Simulation summary

crystal, symmetry, case, theory, remark, result
2H-molybdenum ditelluride, "P6₃/mmc, No. 194", -, LDA (VWN), -, harmonic mean of the directional hole effective masses 1.480 mₑ
Sn2GeS2Se4, Cm, "sheet, 1 layer", LDA, -, harmonic mean of the directional hole effective masses 0.367 mₑ
K₃NbSe₄, "R3c, No. 161", -, r²SCAN, -, harmonic mean of the directional hole effective masses 1.173 mₑ
Ge₈SSe₅Te₂, "Pm, No. 6", -, rev-vdW-DF2, -, harmonic mean of the directional hole effective masses 0.397 mₑ
pyrite-type stannic oxide, -, -, PBE, doubtful, harmonic mean of the directional hole effective masses 2.729 mₑ
Ca4In4Sb3As, R3m, -, PBEsol, -, harmonic mean of the directional hole effective masses 0.487 mₑ; Hill shear modulus 24.24 GPa; Hill Young's modulus EH 60.51 GPa; C11 67.12 GPa; C12 24.24 GPa; C13 26.17 GPa
NaLi2AgCl4, R3m, -, PBE, -, harmonic mean of the directional hole effective masses 2.969 mₑ
GaAl4P5, I-4, -, PBE+D3(BJ), -, harmonic mean of the directional hole effective masses 0.324 mₑ
Cd₂AlGa₃S₈, "C2, No. 5", -, WC, doubtful, harmonic mean of the directional hole effective masses 0.640 mₑ
Hf₃ZrS₈, "P-3m1, No. 164", -, LDA, -, harmonic mean of the directional hole effective masses 0.722 mₑ
Cd₂Zn₂SeS₃, "Fmm2, No. 42", -, GLLB-SC, -, harmonic mean of the directional hole effective masses 0.363 mₑ
WMoS₂Te₂, "Cm, No. 8", -, r²SCAN+D3(BJ), -, harmonic mean of the directional hole effective masses 0.868 mₑ